We ran GGA-PBEsol on SrCuZnGe2 (space group I-4m2) (biaxially strained by +1.5% in the (001) plane) (remark: doubtful) and found that its mean in-plane normal stress in the tension-positive convention is 2.077 GPa.
We ran DFT-LDA on Ag2PdP2O7 (space group C2/c) (biaxially strained by -2% in the (010) plane) (remark: doubtful: it relaxed to a cell whose proportions differ from the given one's by over 8%) and found that its mean in-plane normal stress in the tension-positive convention is -0.927 GPa.